Calculated properties

| formula | symmetry | functional | volumetric mass density [g/cm³] | energy relative to the most stable decomposition products [meV atom⁻¹] | E<sub>coh</sub> per atom [eV per atom] |
|---|---|---|---|---|---|
| Cs<sub>2</sub>SrAuBi | P4/nmm | DFT-PBE | 5.22 | 42 | 2.26 |